Computed values

crystal & space group & system & theory & remark & calculated band gap [eV] & experiment \\
\hline
HgTaPd & P4/nmm & - & rMS-RPBEl & - & 0.00 & - \\
In$_2$Ti$_5$W & I4/mmm, #139 & - & vdW-DF3-opt1 & - & 0.00 & - \\
Si$_9$Sn$_7$ & R3m, #160 & lattice parameters set to Ge$_7$Si$_9$ values & GGA-PBEsol & - & 0.00 & - \\
CsCdSb & P63/mmc & - & HSE & - & 0.63 & - \\
BaFe2C2 & I4/mmm & +3% biaxial strain in the (001) plane & LDA (VWN) & - & 0.00 & - \\
ZnN6 & P21/c & +1.5% biaxial strain in the (100) plane, other dimensions held & HSE06+D3(BJ) & - & 4.92 & - \\
CuRuSnZn & F$\bar{4}$3m, #216 & - & HSEsol & - & 0.00 & - \\
stannite-type Cu2HgSnTe4 & - & - & AM05 & - & 0.00 & - \\
HfVS2Se2 & C2/m & - & r2SCAN+rVV10 & - & 0.00 & - \\
AgAuSe & P21/m & - & HSE & - & 1.56 & - \\
tetragonal PbTiO3 & P4mm & -0.75% uniaxial strain along [110] & GGA-PBEsol & - & 1.71 & - \\
2H-CSi & - & +1.5% equibiaxial strain in (11$\bar{2}$0) & DD-r2SCANH & - & 3.35 & unstrained CSi (2H, P63mc): band gap = 3.2 eV \\
BIn$_3$P$_4$ & Amm2, #38 & lattice parameters set to Ga$_3$BP$_4$ values & LDA & doubtful: the gap is so narrow that the bands may be crossed or inverted & 0.06 & - \\
Co4N & Pm-3m & +2% uniaxial strain along [111], other dimensions held & GGA-PBEsol & - & 0.00 & - \\
CuBiTiS4 & Imma & - & GGA-PBEsol & - & 0.00 & - \\
Au$_3$Sr & R$\bar{3}$m, #166 & lattice parameters set to SrZn$_3$ values & r2SCAN+D4 & - & 0.00 & - \\